DFT results

α-cristobalite SiO2(101) with 4.9 Q³ silanols/nm², surface O atom (bonded to Si, and to Hf of the adsorbate; 0.3 Å below the adsorbate-free surface's top heavy atom) beside the adsorbed product of the step O-Hf(NEtMe)3* + MeOH → O-Hf(NEtMe)2(OMe)* + HNEtMe (earlier: Hf(NEtMe)4 binds at O-H and loses NEtMe as HNEtMe), coverage 0.61 per nm² by HSE06 ΔSCF on r2SCAN+rVV10 geometries (remark: its lab check passed, but had no case like this; the product may have lower forms) -> O 1s core ionization energy (relative to the vacuum level of the surface with no adsorbate, calibrated using one experimental peak) 536.34 eV, O 1s relative binding energy (substrate line set to zero) -1.62 eV
hydroxylated (-111) surface of monoclinic HfO2 with 2.3 terminal and 2.3 bridging OH groups per nm², surface O atom (bonded to H and Hf, and to Hf of the adsorbate; 0.1 Å above the adsorbate-free surface's top heavy atom) beside the adsorbed product of the step O-H* + HfCl4 → O-HfCl3* + HCl, coverage 0.76 per nm² by r2SCAN ΔSCF on r2SCAN+rVV10 geometries (remark: its lab check passed, but had no case like this; the product may have lower forms) -> O 1s core ionization energy (relative to the vacuum level of the surface with no adsorbate, calibrated using one experimental peak) 537.24 eV, O 1s relative binding energy (substrate line set to zero) 2.04 eV, O 1s initial-state shift vs. the substrate line 1.01 eV, final-state relaxation term in BE(O 1s) − BE(substrate O 1s) 1.03 eV
bare alpha-Al2O3 (0001), surface O atom (bonded to 3 Al, and to Si of the adsorbate; level with the adsorbate-free surface's top heavy atom) beside reacted SiH3Cl (split into SiH3 (on O) and Cl (on Al)), coverage 0.73 per nm² by r2SCAN ΔSCF on r2SCAN+rVV10 geometries (remark: its lab check passed, but had no case like this; other products may be lower) -> O 1s core ionization energy (relative to the vacuum level of the surface with no adsorbate, calibrated using one experimental peak) 537.26 eV, O 1s relative binding energy (substrate line set to zero) 1.93 eV, O 1s initial-state shift vs. the substrate line 1.62 eV, final-state relaxation term in BE(O 1s) − BE(substrate O 1s) 0.31 eV